Simulation summary

Calculations on CH3CO* → CH3* + CO* on Rh(111) precovered with 11.9 O atoms/nm² (1.01 nm² cell) with rev-vdW-DF2 yield a d_TS(C–C) of the breaking bond of 1.99 Å, an imaginary frequency of the transition state (magnitude, rigid slab) of 363 cm-1, a total net Bader charge of the adsorbed species in the TS geometry of 0.08 e and a zero-point vibrational energy correction to the forward reaction barrier of -0.05 eV. With rev-vdW-DF2, we obtain for C2H2* dissociation to 2 CH* on the Al termination of Ni2Al3(10-11) a d_TS(C–C) of the breaking bond of 2.14 Å, an imaginary frequency of the transition state (magnitude, rigid slab) of 372 cm-1, a total net Bader charge of the adsorbed species in the TS geometry of -3.12 e and a zero-point vibrational energy correction to the forward reaction barrier of -0.08 eV. Calculations on the reaction C2* → 2 C* on Si-terminated Mo5Si3(110) with rev-vdW-DF2 yield a d_TS(C–C) of the breaking bond of 2.25 Å, an imaginary frequency of the transition state (magnitude, rigid slab) of 291 cm-1, a total net Bader charge of the adsorbed species in the TS geometry of -2.56 e and a zero-point vibrational energy correction to the forward reaction barrier of -0.04 eV.